Computed values

[LDA] Y2Fe2CSi2 [C2/m], under 3 GPa: volume = 14.3 Å³ per atom
[PBEsol] Rh2CuV [Fm-3m]: lowest optical phonon at the zone centre (negative if imaginary) = 179.2 cm⁻¹